First-principles data

3C-SiC(001) covered by ditungsten boride / r2SCAN with HSE06 band edges (remark: this method failed its lab check) / electron barrier 0.43 eV / hole barrier 1.79 eV
1L-PdSe2/ruthenium aluminide (110) interface / r2SCAN+rVV10 with HSE06 band edges (remark: the sheet didn't stay whole; this method failed a lab check: a barrier's change between two contacts, against spectra) / electron barrier 0.879 eV / hole barrier 1.366 eV
P4/mmm iron platinum (101)/Pn-3m SiC2N4(111) interface / r2SCAN+rVV10 with HSE06 band edges (remark: this method failed a lab check: a barrier's change between two metals on one substrate) / electron barrier 2.91 eV / hole barrier 2.65 eV
Im-3m Li(110) on P63/mmc BaAgP(10-10) / r2SCAN+rVV10 with HSE06 band edges (remark: this method failed a lab check: a barrier's change between two metals on one substrate) / electron barrier 0.27 eV / hole barrier 0.47 eV
Fm-3m holmium monosulfide (100)/P3121 selenium(10-10) interface / r2SCAN+rVV10 with HSE06 band edges (remark: this method failed a lab check: a barrier's change between two metals on one substrate; 4f levels left out) / electron barrier 0.85 eV / hole barrier 0.72 eV
P6322 nickel nitride (0001)/I4/mmm Ca4As2O(101) interface / r2SCAN+rVV10 with HSE06 band edges (remark: this method failed a lab check: a barrier's change between two metals on one substrate) / electron barrier 0.74 eV / hole barrier 1.12 eV
Pm-3m ScAl3(110) on C2/m PaOBr3(001) / r2SCAN+rVV10 with HSE06 band edges (remark: this method failed a lab check: a barrier's change between two metals on one substrate) / electron barrier 0.47 eV / hole barrier 2.33 eV
CdZnTe2(001) covered by yttrium monosilicide / r2SCAN with HSE06 band edges (remark: this method failed a lab check: a barrier's change between two contacts on one III–V crystal; this method failed a lab check: a barrier's change between two nitrides or other such compounds on Si or Ge) / electron barrier 0.93 eV / hole barrier 0.55 eV
tantalum(110) deposited on scandium nitride (001) / r2SCAN+rVV10 with HSE06 band edges / electron barrier -0.50 eV
Pm-3n Nb3Pt(110)/F-43m zinc sulfide (110) interface / r2SCAN+rVV10 with HSE06 band edges (remark: this method failed a lab check: a barrier's change between two metals on one substrate) / electron barrier 1.39 eV / hole barrier 2.01 eV
Cmc21 tungsten diphosphide (010)/F-43m indium arsenide (100) interface / r2SCAN+rVV10 with HSE06 band edges (remark: this method failed a lab check: a barrier's change between two metals on one substrate) / electron barrier -0.16 eV / hole barrier 0.45 eV
I41md niobium arsenide (103)/Pnma yttrium scandate (100) interface / r2SCAN+rVV10 with HSE06 band edges (remark: this method failed a lab check: a barrier's change between two metals on one substrate) / electron barrier 2.82 eV / hole barrier 3.49 eV
Fm-3m cobalt(100)/R-3c aluminum fluoride (01-12) interface / r2SCAN+rVV10 with HSE06 band edges (remark: this method failed a lab check: a barrier's change between two metals on one substrate) / electron barrier 1.99 eV / hole barrier 8.76 eV
Cmmm Nb5B6(010)/P-31m lithium hexafluorozirconate (10-11) interface / r2SCAN+rVV10 with HSE06 band edges (remark: this method failed a lab check: a barrier's change between two metals on one substrate) / electron barrier 1.51 eV / hole barrier 7.48 eV
Mo on N-terminated diamond(001) / r2SCAN with HSE06 band edges (remark: this method failed its lab check) / electron barrier 3.34 eV / hole barrier 1.96 eV
β-Ga2O3(001) covered by hafnium carbide / r2SCAN with HSE06 band edges (remark: this method failed its lab check) / electron barrier -0.09 eV / hole barrier 4.28 eV
1L-HfSe2/aluminum(100) interface / r2SCAN+rVV10 with HSE06 band edges (remark: this method failed a lab check: a barrier's change between two contacts, against spectra) / electron barrier 0.272 eV / hole barrier 0.864 eV
indium arsenide (110) covered by Pt5Ga3 / r2SCAN with HSE06 band edges (remark: this method failed its lab check) / electron barrier -0.41 eV / hole barrier 0.66 eV
P4/mmm TiAlN2(001) [rock salt (100)]/P63mc copper(I) iodide (10-10) interface / r2SCAN+rVV10 with HSE06 band edges (remark: this method failed a lab check: a barrier's change between two metals on one substrate) / electron barrier 1.08 eV / hole barrier 1.51 eV
cadmium selenide (0001) covered by NiBi2 / r2SCAN with HSE06 band edges (remark: this method failed its lab check) / electron barrier 0.11 eV / hole barrier 1.31 eV
erbium titanate/4H-SiC gate stack / r2SCAN with hybrid band edges (remark: a learned potential made the glass; this method failed a lab check: barrier for electrons; 4f levels left out) / electron barrier -0.003 eV
Pm-3n trivanadium silicide (100)/Pa-3 ruthenium ditelluride (100) interface / r2SCAN+rVV10 with HSE06 band edges (remark: this method failed a lab check: a barrier's change between two metals on one substrate) / electron barrier -0.53 eV / hole barrier 1.23 eV
zinc oxide (0001) covered by niobium nitride / r2SCAN with HSE06 band edges (remark: this method failed its lab check) / electron barrier 0.03 eV / hole barrier 2.47 eV
CoAs on Si(111) / r2SCAN with HSE06 band edges (remark: this method failed its lab check) / electron barrier 0.50 eV / hole barrier 0.62 eV
P42/mnm MoO2(100) on Fm-3m RbF(100) / r2SCAN+rVV10 with HSE06 band edges (remark: this method failed a lab check: a barrier's change between two metals on one substrate) / electron barrier 6.35 eV / hole barrier 1.39 eV
NiGe on ZnO(0001) / r2SCAN with HSE06 band edges (remark: this method failed its lab check) / electron barrier 0.23 eV / hole barrier 2.27 eV
TiB2 on GaN(000-1) / r2SCAN with HSE06 band edges (remark: this method failed its lab check) / electron barrier 0.20 eV / hole barrier 2.95 eV
titanium(0001) deposited on potassium magnesium fluoride (110) / r2SCAN+rVV10 with HSE06 band edges / electron barrier 2.57 eV
Ta3Au on H-terminated diamond(110) / r2SCAN with HSE06 band edges (remark: this method failed its lab check) / electron barrier 4.86 eV / hole barrier 0.44 eV
I4/mmm tungsten disilicide (101)/I4/mmm Ba2ZrO4(001) interface / r2SCAN+rVV10 with HSE06 band edges (remark: this method failed a lab check: a barrier's change between two metals on one substrate) / electron barrier 0.79 eV / hole barrier 3.82 eV
silicon(001) covered by palladium monosilicide, with interfacial Sc / r2SCAN with HSE06 band edges (remark: this method failed its lab check) / electron barrier 0.37 eV / hole barrier 0.75 eV
Fm-3m aluminum(110)/P-1 Te3SeO8(001) interface / r2SCAN+rVV10 with HSE06 band edges (remark: this method failed a lab check: a barrier's change between two metals on one substrate) / electron barrier 0.71 eV / hole barrier 3.20 eV